Simulation summary

| crystal | case | theory | remark | result |
|---|---|---|---|---|
| wurtzite ZnO:Y with 4.17% cation-site substitution and 2.08% of cation sites vacant for charge compensation | unstressed single-domain crystal, disorder represented by a single Zn45Y2O48 quasirandom cell | GGA-PBEsol | not checked against measurements | elastic constant C11 185 GPa; elastic constant C12 112 GPa; elastic constant C13 99 GPa; elastic constant C33 202 GPa; elastic constant C44 35 GPa |
| wurtzite ZnS doped with 41.7% Mg on the cation sites | unstressed single-domain crystal, disorder represented by a single Zn28Mg20S48 quasirandom cell | HSE | not checked against measurements | elastic constant C11 106 GPa; elastic constant C12 53 GPa; elastic constant C13 44 GPa; elastic constant C33 116 GPa; elastic constant C44 24 GPa |
| polar orthorhombic (Pca21) ZrO2 with Ba on 6.25% of the cation sites and Ta on 12.5% of the cation sites | stress-free, one quasi-random Zr26Ta4Ba2O64 cell, single domain, axis 1 the long one and 3 along the polarization as counted from fluorite | HSE | not checked against measurements | elastic constant C11 188 GPa; elastic constant C22 320 GPa; elastic constant C33 292 GPa; elastic constant C23 87 GPa; elastic constant C13 29 GPa; elastic constant C12 62 GPa |
| wurtzite Zn0.67Mg0.33O with La on 4.17% of the cation sites and compensating vacancies on 2.08% of the cation sites | stress-free, one quasi-random Zn29Mg16La2O48 cell, single domain | r2SCAN+rVV10 | not checked against measurements | elastic constant C11 171 GPa; elastic constant C12 100 GPa; elastic constant C13 93 GPa; elastic constant C33 165 GPa; elastic constant C44 38 GPa |
| wurtzite ZnO with Zr on 4.17% of the cation sites and compensating vacancies on 4.17% of the cation sites | stress-free, one quasi-random Zn44Zr2O48 cell, single domain | r2SCAN+rVV10 | not checked against measurements | elastic constant C11 184 GPa; elastic constant C12 116 GPa; elastic constant C13 103 GPa; elastic constant C33 167 GPa; elastic constant C44 34 GPa |
| polar orthorhombic (Pca21) ZrO2 with Mg on 6.25% of the cation sites and Ta on 12.5% of the cation sites | stress-free, one quasi-random Zr26Ta4Mg2O64 cell, single domain, axis 1 the long one and 3 along the polarization as counted from fluorite | r²SCAN | not checked against measurements | elastic constant C11 306 GPa; elastic constant C22 372 GPa; elastic constant C33 369 GPa; elastic constant C23 118 GPa; elastic constant C13 81 GPa; elastic constant C12 115 GPa |
| polar orthorhombic (Pca21) Hf0.75Zr0.25O2 with Al on 6.25% of the cation sites and compensating vacancies on 1.56% of the O sites | stress-free, one quasi-random Hf23Zr7Al2O63 cell, single domain, axis 1 the long one and 3 along the polarization as counted from fluorite | GGA-PBEsol | not checked against measurements | elastic constant C11 321 GPa; elastic constant C22 376 GPa; elastic constant C33 383 GPa; elastic constant C23 128 GPa; elastic constant C13 97 GPa; elastic constant C12 127 GPa |
| Ba- and Ta-codoped o-HfO2 (Pca2₁), Ba at 3.12% and Ta at 6.25% of the cation sublattice | unstressed, one Hf29Ta2BaO64 special quasi-random structure, single-domain, long axis labelled 1, positive 3 along the polarization relative to the fluorite parent phase | r2SCAN+rVV10 | not checked against measurements | elastic constant C11 377 GPa; elastic constant C22 396 GPa; elastic constant C33 372 GPa; elastic constant C23 131 GPa; elastic constant C13 110 GPa; elastic constant C12 150 GPa |